Calculated properties

rev-vdW-DF2 predicts that the band of the O-H stretch of weakly hydrogen-bonded OH bonded to Si (one mode per cell) at the reacting site after the step O-H* + (O)2Hf(C5H5)(NMe2)* → (O)3Hf(C5H5)* + HNMe2 (earlier: HfCp(NMe2)3 binds at O-H and loses NMe2 as HNMe2, then the grafted group loses NMe2 as HNMe2 to another O-H) on amorphous SiO2 with 4.1 OH/nm² (A_cell = 1.5 nm²) (remark: such values missed their lab check in r2SCAN+rVV10; one small patch, and a learned potential made the glass; the product may have lower forms) has a harmonic wavenumber of 3668 cm-1.